According to r2SCAN+rVV10, Pca2₁ Hf₀.₅Zr₀.₅O₂ with 3.12% Al on cation sites and 1.56% H on anion sites (stress-free, Zr₁₆Hf₁₅AlO₆₃H SQS supercell, one configuration) has a Z*(Al), mean of 3.42 e, a Z*(Hf), mean of 5.21 e, a Z*(Zr), mean of 5.32 e, a Z*(O), mean of -2.63 e and a Z*(H), mean of -0.90 e.

At the harmonic transition-state theory on r2SCAN+rVV10//rev-vdW-DF2 level, the conversion of adsorbed SiH₄ to adsorbed SiH₃ plus adsorbed hydrogen on Ru(0001) covered beforehand by 1.3 hfac per nm² (1.59 nm² cell, hfac: hexafluoroacetylacetonate) (remark: the same calculation in rev-vdW-DF2 missed its lab check on clean surfaces' barriers; no saddle, as the path falls straight to the products; may be too fast, as any rise to the separated fragments isn't counted; a reactant or product has no intact minimum) shows a log10(k_rev/s⁻¹) at 300 °C, per site at unit coverages of 10.5.

At the HSE06-D3(BJ)//r2SCAN+rVV10 level, the ligand transfer F* + Al(C2H5)3 → C2H5* + AlF(C2H5)2, which hands C2H5 to a top Zr atom (originally bonded to 5 F and 3 O) on F-terminated m-ZrO₂(1̄11) (18.0 F nm⁻²) (1.33 nm² supercell) (remark: r2SCAN+rVV10 missed its lab check on barriers; a higher saddle may lie on the way; a lower path may exist; the starting site has a lower form; the surface is metastable, as it has a lower form) shows an activation energy from the adsorbed state of 0.39 eV, an ETS − E_separated reactants of -0.67 eV and a reverse barrier from the adsorbed products of 0.92 eV.

At the RPBE on r2SCAN geometries level, V on W's site in WC (space group P-6m2) (remark: not checked against measurements) shows a heat of solution of vanadium (references: bulk V and bulk W) of 0.10 eV.

According to DFT (PBEsol), HfO₂:Sc (Pca2₁, 6.25% cation-site substitution, 1.56% of O sites vacant for charge balance) ((001)-oriented film at +2% epitaxial strain, biaxial, one Hf₃₀Sc₂O₆₃ special quasirandom structure, uniform switching through the Pbcm phase, oxygen ions passing through the cation planes) (remark: not checked against measurements) has a switching barrier Eb of 167.3 meV per formula unit, an energy difference between the reversed and initial states at fixed dopant positions of 2.1 meV per formula unit and a half of the polarisation reversal 2P_s along the c-axis of 69.4 μC/cm2.

According to r2SCAN meta-GGA, a pair made of the O vacancy and a substitutional Ag impurity at the Zn site in B4 ZnO (overall spin moment 1 μB when the defect charge is 0, 0 μB when it is -1) (remark: one charge is never the lowest (negative U); from an extrapolated curve; such barriers missed their lab check, and real ones can be far lower) has a classical hole capture barrier at charge -1 from the configuration coordinate diagram of 0.02 eV.

At the r2SCAN+rVV10 with HSE06 band edges level, Er on As's site in As2Se3 (space group C2/m) (on the 4i site with 6 Se neighbours at a mean 2.68 Å, with chemical potentials relative to the elements of 0 eV for Er and 0 eV for As) (remark: the guest's 4f shell is frozen; not checked against measurements) shows a defect formation energy ΔHD,q (q = +2, EF = EV) of -4.16 eV, a defect formation energy ΔHD,q (q = 0, EF = EV) of -4.72 eV and an E_form (EF at midgap) of -4.72 eV.

According to transition-state theory on HSE06-D3(BJ)//r2SCAN+rVV10, the reaction N-GaCl2* + NH3 → N-GaCl(NH2)* + HCl (co-reactant's ligand exchange; following N-H* + GaCl3 → N-GaCl2* + HCl; the grafted Ga is bonded to one N and one NH2 of the surface) on (101̄0) face of GaN with all outermost Ga singly NH₂-terminated and all outermost N singly H-terminated (cell area 0.99 nm²) (remark: r2SCAN+rVV10 missed its lab check on barriers; a higher saddle may lie on the way; the products lie above the transition state) has a log10 of the gas-surface reaction rate per available site (s⁻¹) at a reactant partial pressure of 1 Torr and 100 °C of -4.3, a log10 of the gas-surface reaction rate per available site (s⁻¹) at a reactant partial pressure of 1 Torr and 200 °C of -3.0, a log10 of the gas-surface reaction rate per available site (s⁻¹) at a reactant partial pressure of 1 Torr and 300 °C of -2.2, a log10 of the gas-surface reaction rate per available site (s⁻¹) at a reactant partial pressure of 1 Torr and 400 °C of -1.6, a log10 of the rate constant (s⁻¹) for reaction from the adsorbed state at 100 °C of 0.0 and a log10 of the rate constant (s⁻¹) for reaction from the adsorbed state at 200 °C of 2.4.

According to DFT (PBEsol), Y on Al's site in a stack of amorphous Al2O3 between Ru(0001) electrodes (2.4 Å from the electrode's outer plane at interface 1, at a site bonded to 3 O + 2 Ru, 10.5×10¹³ per cm²) (remark: one site in one model; not checked against measurements) has a formation energy at the electrode's Fermi level (against hcp Y and fcc Al) of -0.36 eV.

According to harmonic transition-state theory on rev-vdW-DF2, dissociation of adsorbed HCl into adsorbed Cl and H on Si-terminated NiSi₂(111) precovered with 9.5 Cl per nm² (supercell area of 1.15 nm²) (remark: this method missed its lab check on clean surfaces' barriers; the surface itself rearranges; the layer rearranges into a higher form than its reference, and a lower one may exist) has a decadic logarithm of the forward rate coefficient in s⁻¹ at 200 °C of -0.9, a decadic logarithm of the forward rate coefficient in s⁻¹ at 300 °C of 1.2, a decadic logarithm of the forward rate coefficient in s⁻¹ at 400 °C of 2.7, a log10(k_rev/s⁻¹) at 300 °C, per site at unit coverages of 2.6 and a log10 of the reactive sticking coefficient at 300 °C, neglecting site blocking by the layer of -11.3.

At the HSE06 hybrid DFT level, an H-occupied O vacancy in amorphous In-Sn oxide with In:Sn = 5:1 (remark: a learned potential made the glass; not checked against measurements) shows a std. dev. of ΔEr per H over sites, vacancy filled from H₂ gas, charge 0 when empty and +1 when filled, Fermi level at the conduction band minimum of 0.88 eV and a std. dev. of ΔEr per H over sites, vacancy filled from H₂ gas, charge +2 when empty and +1 when filled, Fermi level at the conduction band minimum of 0.43 eV.

According to rev-vdW-DF2, the band of the C-C stretch of CH3 bonded to C (mixed with the N-C stretch of CH2 bonded to C and N; the 3rd highest in wavenumber of 3 such; 2 modes per cell) at the reacting site after the step Hf(NEtMe)4 → Hf(NEtMe)3* + NEtMe* on bare Si(100), with buckled dimers (p(2×2)) (1.2 nm² cell) (remark: not checked against measurements; the product may have lower forms) has a per-cell infrared absorption intensity for light polarized normal to the surface of 17 km/mol.

At the HSE06 on r2SCAN geometries level, an O atom (bonded to 4 Zn at 1.91 to 2.14 Å) in non-crystalline In-Zn oxide of metal composition In:Zn = 1:5 (sample 4, generated by quenching, no defect introduced) (remark: such values missed their lab check; a learned potential made the glass) shows a ¹⁷O QCC (C_Q) of -2.22 MHz.

At the r2SCAN meta-GGA level, a substitutional Zr impurity at the Sc site in cubic Sc₂O₃ (charge -1, on the Sc site with 6 O at 2.08 to 2.16 Å, atom: O with 3 Sc at 2.08 to 2.16 Å and 1 Zr at 2.35 Å, 2.4 Å from the defect) shows a net Bader charge on O in the ground state of -1.39 e and a change in O Bader charge relative to the perfect crystal of -0.01 e.

According to ωB97M-V/SMD//B3LYP-D4, the bond-breaking attack of HF with H₃O⁺ on the Si–Si bond of the Si model cluster SiH₂(OH)-SiH₃ in water (extra explicit H2O: 3, etchant: 1 mol/L, preassociated, mechanism: associative) (remark: this method missed its lab check) has a ΔG(separated reactants → reactant complex) at 25 °C of 26.2 kJ/mol, a first transition-state Gibbs energy referenced to infinitely separated reactants (silicon–fluorine bond formation and 3 hydrogen transfers, 25 °C) of 46.3 kJ/mol, a relative Gibbs energy of the intermediate adduct (25 °C, separated reactants taken as zero) of 9.6 kJ/mol, a ΔG‡ of TS2 for Si–Si scission with 3 H transfers at 25 °C, measured from the separated reactants of 105.4 kJ/mol and a Gibbs free energy of the product complex relative to the separated reactants at 25 °C of -107.3 kJ/mol.

According to r2SCAN meta-GGA, a Zn atom (bonded to 4 O; 3.71 Å from the defect) at an O vacancy holding two H (charge 0; as two H on metals; the missing O was bonded to 4 Zn; nearest metals Zn at 1.6 Å, Zn at 1.8 Å, Zn at 2.3 Å, Zn at 2.6 Å and Zn at 3.4 Å) in non-crystalline Ga-Zn oxide of metal composition Ga:Zn = 1:2 (remark: not checked against measurements; a learned potential made the glass; with the core hole its sign may differ) has a Zn 1s binding energy shift in the initial-state approximation, relative to the Zn mean in the pristine film of -0.05 eV and a ΔEB(Zn 1s, initial state) with respect to the same site in the defect-free cell of -0.04 eV.

At the LAK on r2SCAN geometries level, an O atom (bonded to 2 In and 2 Ga; 3.59 Å from the defect) at interstitial H (charge -1; as a hydroxyl; nearest metals In at 2.7 Å, Zn at 2.7 Å, Ga at 2.8 Å, Zn at 2.8 Å and Zn at 3.3 Å) in amorphous phase of In-Ga-Zn-O with 5:1:6 cation stoichiometry (remark: such values missed their lab check; a learned potential made the glass; it may ionize in a larger cell; metals trap two of the electrons, and in HSE06 such forms are almost never as stable as charge +1) shows a ¹⁷O QCC (C_Q) of 3.00 MHz.

According to rev-vdW-DF2//r2SCAN+rVV10, the reaction O-H* + SnMe(NMe2)3 → O-SnMe(NMe2)2* + HNMe2 (first ligand exchange) on hydroxylated α-Al2O3(0001), with 15.3 bridging OH per nm² (1.37 nm² cell) (remark: r2SCAN+rVV10 missed its lab check on barriers) has an activation energy from the adsorbed state of 0.70 eV, a barrier height measured from the separated reactants of -0.36 eV and a reverse barrier from the adsorbed products of 0.02 eV.

According to r2SCAN+rVV10, a gain peak (mostly the antisymmetric deformation of CH3 bonded to C; the lower in wavenumber of 2 such) in the infrared difference spectrum (after less before, reacting groups only, field normal to the surface, 20 cm-1 line width) of the step SiH3(NiPr2) → SiH3* + NiPr2* on uncovered (110) face of molybdenum (1.1 nm² surface cell) (remark: not checked against measurements; the product may have lower forms) has an IR band strength gained per cell, quoted for a single line with the same peak height of 2.2 km/mol.

According to PBEsol on r2SCAN geometries, iridium impurity atoms dissolved in Ni₂Al₃ (space group P3̄m1, #164) (chemical-potential range limited by precipitation of the pure elements or by vacancies forming spontaneously, without other compounds as competing phases) (remark: the same calculation in r2SCAN missed its lab check; this route is in doubt) has an activation energy for Al-vacancy-mediated diffusion at equilibrium under Ni-rich conditions, referenced to the most stable site of 3.74 eV and an equilibrium activation energy for diffusion by the Al vacancy mechanism, relative to its most stable site (Al-rich limit) of 7.37 eV.

At the r2SCAN + transition-state theory with a kT/h prefactor level, a regular O atom near the interface of amorphous SiO2 on rutile SnO2(101) (5.8 Å into the amorphous SiO2 from interface 1, total charge +1, reaction: O-H → H on another O, sought towards the channel's middle) (remark: one path at one site in one model; not checked against measurements) shows a log10 of the forward rate constant (s⁻¹) from the ZPE-corrected barrier at 125 °C of 7.7, a log10 of the forward rate constant (s⁻¹) from the ZPE-corrected barrier at 400 °C of 10.1, a log10(k_reverse [s⁻¹]) at 125 °C, incl. ZPE of 1.3 and a log10(k_reverse [s⁻¹]) at 400 °C, incl. ZPE of 6.3.

According to RPBE on rescaled r2SCAN geometries, a free-standing 0.64 nm thick (11-20) film of Al3Ir (space group P63/mmc) (3 atomic layers, 300 K, current along [1-100]) (remark: not checked against measurements) has a ballistic conductance normalised to width of 4.70 G₀/nm, a ballistic electrical conductance divided by cross-section area of 0.562 ×10¹⁵ S/m², a ballistic conductance per unit area relative to bulk of 2.21 and an electrical conductivity normalized to the bulk value for the same constant relaxation time of 1.79.

According to DFT (PBEsol), the band of the bend of OH bonded to Si (mixed with the Si-O stretch of OH bonded to Si; the lower in wavenumber of 2 such; one mode per cell) at the reacting site before the step O-SiMe3* + AlMe2(OiPr) → O-AlMe(OiPr)* + SiMe4 (earlier: SiMe3(NMe2) binds at O-H and loses NMe2 as HNMe2) on α-cristobalite SiO₂(101) slab bearing 4.9 single silanols (≡Si-OH) per square nanometer of surface (1.6 nm² surface cell) (remark: such values missed their lab check in r2SCAN+rVV10) has a harmonic vibrational frequency of 874 cm⁻¹.

At the r2SCAN on HSE06 geometries level, a pair made of the O vacancy and a substitutional N impurity at the O site in HfZrO₄ (space group Pc, #7) (polar orthorhombic phase, Hf and Zr in alternate (001) planes, charge 0, spin 1/2, on the O site with 1 Hf and 2 Zr at a mean 2.11 Å and the O site with 2 Hf and 2 Zr at a mean 2.19 Å, about C1 symmetry, nucleus: Hf with 6 O at 2.06 to 2.27 Å and 1 N at 2.15 Å, 6.39 Å from the atom with the most spin) (remark: the isotropic part lacks core polarization) shows an A_iso(¹⁷⁷Hf) of 25.9 MHz and a ¹⁷⁷Hf anisotropic hyperfine parameter b (A∥ = a + 2b) of 0.93 MHz.